Calculated properties

Calculations on the (10-10) surface of intermetallic LaAu2In (P6_3/mmc) (12.5 Å film) with DFT (r2SCAN) yield a vacuum work function of 3.41 eV.
With MACE-MPA-0 (machine-learned potential), we obtain for Mg2Cd2S3Se (Amm2) a formation energy of -1.00 eV/atom.
With optB88-vdW, we obtain for a neutral vacancy on the La sublattice (V_La) (next to 1 In and 5 Te) in La5InTe4 (lanthanum indium telluride) (I4/m) (30-atom cell) an electronic density of states near the Fermi level (within about 0.4 eV) of 0.484 states/eV per atom.
With DFT (LDA), we obtain for the (10-10) surface of ZrNi2Sn (P63/mmc) (11.0 Å film) an electronic density of states near the Fermi level (within about 0.2 eV) of 0.803 states/eV per atom.
With DFT (r2SCAN), we obtain for a substitutional Pb impurity at the Sn site (Pb_Sn) in intermetallic La5Ir2Sn (Fmmm) (1 in 4) a unit-cell edge length a of 11.51 Å, a b-axis length of 11.51 Å, a unit-cell edge length c of 14.19 Å, a ⟨d⟩ from the doped site to its 10 NNs of 3.508 Å and an atomic volume change ΔΩ/Ω_0 of 0.294 %.
With rVV10, we obtain for a nanosheet of Li2UBr6 (lithium uranium bromide) (P-31c) (2 layers) (remark: not the ground state) a VBM depth below vacuum of 5.65 eV.
With DFT-PBEsol, we obtain for a neutral vacancy on the Nb sublattice (V_Nb) in intermetallic NbCrPt6 (P4/mmm) (32-atom cell) an electronic density of states near the Fermi level (within about 0.4 eV) of 0.940 states/eV per atom, a degree of spin polarisation around E_F of 47.85 % and a maximum local spin moment of 3.041 μB.
With HSE06+D3(BJ), we obtain for a nanosheet of 1T-palladium diselenide (1 layer) a theoretical lowest direct bandgap of 1.600 eV.
With PET-OMat-S (machine-learned potential), we obtain for intermetallic Ce4Cu3PtIn2 (Amm2) a formation energy of -0.45 eV/atom.
Calculations on the (110) surface of Ga2AlN3 (C2221) (4.2 Å film) with r²SCAN+D3(BJ)-ATM+SOC (remark: doubtful) yield a vacuum work function of 5.68 eV.
Calculations on a substitutional Pd impurity at the Cu site (Pd_Cu) (site 1 of 7) in intermetallic Ni5Cu7 (P3m1) (14.3% Pd) with DFT (r2SCAN) yield an electronic density of states near the Fermi level (within about 0.4 eV) of 0.770 states/eV per atom, a degree of spin polarisation around E_F of -56.10 % and a maximum local spin moment of 0.779 μB.
With DFT (r2SCAN), we obtain for the (0001) surface of Pu2TaRh9 (P-3m1) (6.8 Å film) a γ_surf of 1.85 J/m^2.
Calculations on a (100) thin film of intermetallic TiMn2Ga3 (about 8 Å thick ({110} on the underlying tetragonal axes), with Al for the outermost Ga) with DFT (r2SCAN) (remark: doubtful) yield an electronic density of states near the Fermi level (within about 0.2 eV) of 0.558 states/eV per atom, a degree of spin polarisation around E_F of -17.50 % and a maximum local spin moment of 3.750 μB.
With B1WC, we obtain for a neutral Te antisite on the Pb site (Te_Pb) (next to 3 Se and 3 Te) in Pb4SSeTe2 (R-3m) (32-atom cell) a theoretical largest energy gap near the Fermi level of 0.888 eV and a theoretical occupied-unoccupied gap of 0.888 eV.
Calculations on a substitutional Pb impurity at the Ga site (Pb_Ga) in intermetallic Mg4RhGa (I4/mcm) (1 in 4) with AM05 yield an electronic density of states near the Fermi level (within about 0.4 eV) of 0.377 states/eV per atom.
Calculations on the (001) surface of sodium monophosphide (P2_12_12_1) (10.0 Å film) with r²SCAN+rVV10 yield an electron affinity of 1.28 eV.